AsGa2In2P3 [R3m], -3% biaxial strain in the (0001) plane
functional: PBEsol
volume: 22.3 Å³ per atom

N6TiW5 [P-31m]
functional: PET-OMat-S (machine-learned potential)
remark: without LO-TO splitting
highest zone-center phonon frequency: 612 cm⁻¹

Pt7Si8Ti [Pm]
functional: MACE-MPA-0 (machine-learned potential)
remark: without LO-TO splitting
highest zone-center phonon frequency: 364 cm⁻¹

ordered In0.5Al1.5O3 [R3], +1.6% biaxial strain in the (0001) plane
functional: HSE06@PBE
calculated band gap: 5.16 eV

NbO4Ti [P21]
functional: MACE-MPA-0 (machine-learned potential)
bulk modulus: 194 GPa

S7Sr3Ta2 [C2/m], at 1 GPa
functional: rev-vdW-DF2
remark: doubtful
density of states within about 0.4 eV of the Fermi level: 0.241 states/eV per atom

SrSnO3 (strontium tin oxide) [P4/mbm], -2.25% biaxial strain in the (001) plane
functional: PBEsol
mean electron effective mass: 0.26 electron masses

Ge2O8TiZr [P-42m], on the lattice of Hf2ZrTiO8
functional: RPBE
remark: doubtful: the gap is so narrow that the bands may be crossed or inverted
calculated band gap: 0.12 eV

Na6S4Zn [P63mc]
functional: PBE+U
volume: 21.8 Å³ per atom

AuSi4 [Ccce], at 2.5 GPa
functional: PBE
density of states at the Fermi level: 0.394 states/eV per atom

AlN4Sc2Y [P4/mmm]
functional: PET-OMAD-S (machine-learned potential)
bulk modulus: 184 GPa

BiKO6Ti2 [P4/mmm], on the lattice of KBiZr2O6
functional: PBEsol
remark: doubtful
mean electron effective mass: 0.80 electron masses

Ba2ZrPbO6 [P4/mmm]
functional: PBEsol
volume: 15.1 Å³ per atom

ZrNbO4 [P4/mmm]
functional: PW91
density of states within about 0.2 eV of the Fermi level: 0.726 states/eV per atom

Ge6SSe2Te3 [C2], +1% biaxial strain in the (001) plane, other dimensions held
functional: PBE
calculated smallest direct gap: 0.281 eV

tetragonal hafnium dioxide, +3% biaxial strain in the (110) plane
functional: revPBE
energy relative to the unstrained cell: 20.68 meV/atom
mean in-plane stress, positive in tension: 9.086 GPa